DFT results

Calculations on Ta3CN2 in Imm2 (Imm2 order with 50% unlike pairs) with revTPSS (remark: doubtful: it includes the strain energy of another functional's geometry) yield an E_form of -0.94 eV atom⁻¹.
With PET-OMAD-S+D3(BJ) (machine-learned potential), we obtain for ZnGa2S4 in P-42m an E_form of -0.84 eV atom⁻¹.